BaSr2O in Fd-3m, neutral O interstitial, 32-atom cell by r²SCAN+rVV10 (remark: doubtful: the moment doesn't fit the electron count, so bands are partly filled on this k-mesh) → total magnetic moment per cell 4.75 μB, maximum site-projected spin moment 0.644 μB